## polar orthorhombic (Pca21) HfO2 with La on 3.12% of the cation sites and V on 3.12% of the cation sites, stress-free, one quasi-random Hf30LaVO64 cell
r²SCAN+rVV10 results
effective coordination number of O: 3.3
mean bond distance of O to its bonded neighbours: 2.116 Å

## polar orthorhombic (Pca21) HfO2 with Mg on 3.12% of the cation sites and Ta on 6.25% of the cation sites, stress-free, one quasi-random Hf29Ta2MgO64 cell
r²SCAN+rVV10 results
effective coordination number of O: 3.4
mean bond distance of O to its bonded neighbours: 2.122 Å

## (Sr, Mo) co-doped monoclinic HfO2 (P21/c) with 6.25% Sr and 6.25% Mo on the cation sites, stress-free, Hf28Sr2Mo2O64 SQS supercell, one configuration
r²SCAN+rVV10 results
effective coordination number of O: 3.2
mean bond distance of O to its bonded neighbours: 2.114 Å

## antipolar orthorhombic Pbca Hf0.75Zr0.25O2 with a silicon cation fraction of 3.12%, stress-free, Hf23Zr8SiO64 SQS supercell, one configuration
r²SCAN+rVV10 results
effective coordination number of O: 3.3
mean bond distance of O to its bonded neighbours: 2.112 Å

## Ge-substituted wurtzite Zn0.67Mg0.33O (cation-site fraction 4.17%) with compensating cation vacancies (cation-site fraction 4.17%), stress-free, Zn28Mg16Ge2O48 SQS supercell, one configuration
r²SCAN+rVV10 results
effective coordination number of O: 3.7
mean bond distance of O to its bonded neighbours: 1.950 Å

## monoclinic (P21/c) ZrO2 with Sc on 12.5% of the cation sites and W on 6.25% of the cation sites, stress-free, one quasi-random Zr26Sc4W2O64 cell
r²SCAN+rVV10 results
effective coordination number of O: 3.3
mean bond distance of O to its bonded neighbours: 2.123 Å

## Hf0.5Zr0.5O2 (Pca2₁) doped with Ce at 12.5% of the cation sublattice, epitaxial constraint: polar phase (001), biaxial strain +2%, orientation of lowest energy for this phase, 1 SQS, Hf14Zr14Ce4O64
r²SCAN+rVV10 results
effective coordination number of O: 3.3
mean bond distance of O to its bonded neighbours: 2.160 Å

## antipolar o-Hf0.5Zr0.5O2 (Pbca) doped with 3.12 cat.% Sc and with F on 1.56% of the anion sites, stress-free, Zr16Hf15ScO63F SQS supercell, one configuration
r²SCAN+rVV10 results
effective coordination number of O: 3.5
mean bond distance of O to its bonded neighbours: 2.138 Å
effective coordination number of F: 2.9
mean bond distance of F to its bonded neighbours: 2.216 Å

## yttrium and tantalum co-doped HfO2, antipolar orthorhombic phase (Pbca), at 6.25% and 6.25% of cation sites, respectively, epitaxial constraint: polar phase (001), biaxial strain 0%, orientation of lowest energy for this phase, 1 SQS, Hf28Y2Ta2O64
r²SCAN+rVV10 results
effective coordination number of O: 3.4
mean bond distance of O to its bonded neighbours: 2.130 Å

## antipolar orthorhombic (Pbca) HfO2 with Ba on 6.25% of the cation sites and Nb on 12.5% of the cation sites, stress-free, one quasi-random Hf26Nb4Ba2O64 cell
r²SCAN+rVV10 results
effective coordination number of O: 3.2
mean bond distance of O to its bonded neighbours: 2.121 Å

## lithium and yttrium co-doped zinc blende ZnO, 4.17 at.% Li and 4.17 at.% Y on the cation sublattice, stress-free, Zn44Li2Y2O48 SQS supercell, one configuration
r²SCAN+rVV10 results
effective coordination number of O: 4.0
mean bond distance of O to its bonded neighbours: 1.972 Å

## scandium and phosphorus co-doped HfO2, antipolar orthorhombic phase (Pbca), at 9.38% and 9.38% of cation sites, respectively, stress-free, Hf26Sc3P3O64 SQS supercell, one configuration
r²SCAN+rVV10 results
effective coordination number of O: 2.9
mean bond distance of O to its bonded neighbours: 2.009 Å

## aluminum and niobium co-doped HfO2, antipolar orthorhombic phase (Pbca), at 6.25% and 6.25% of cation sites, respectively, epitaxial constraint: polar phase (001), biaxial strain -2%, orientation of lowest energy for this phase, 1 SQS, Hf28Al2Nb2O64
r²SCAN+rVV10 results
effective coordination number of O: 3.3
mean bond distance of O to its bonded neighbours: 2.111 Å

## tetragonal (P42/nmc) Hf0.5Zr0.5O2 with Sn on 6.25% of the cation sites, clamped to the polar phase's (111) plane at -2% biaxial strain, in its own lowest orientation, one quasi-random Hf15Zr15Sn2O64 cell
r²SCAN+rVV10 results
remark: the tetragonal cell is distorted, and is tetragonal only on average
effective coordination number of O: 3.2
mean bond distance of O to its bonded neighbours: 2.125 Å

## cubic rocksalt (B1) ZnO with sodium and gallium substituting 8.33% and 8.33% of the cations, respectively, stress-free, Zn40Na4Ga4O48 SQS supercell, one configuration
r²SCAN+rVV10 results
effective coordination number of O: 5.8
mean bond distance of O to its bonded neighbours: 2.119 Å

## HfO2 in the tetragonal P42/nmc phase with 3.12% strontium and 3.12% molybdenum substitution on the cation sublattice, stress-free, Hf30SrMoO64 SQS supercell, one configuration
r²SCAN+rVV10 results
remark: the tetragonal cell is distorted, and is tetragonal only on average
effective coordination number of O: 3.2
mean bond distance of O to its bonded neighbours: 2.116 Å